Mg<sub>3</sub>SbAs (P2/c, monoclinic), 2 + 2 superlattice | DFT-PBEsol | mean distance from Sb to its 7 nearest neighbours 2.943 Å | mean distance from As to its 7 nearest neighbours 2.775 Å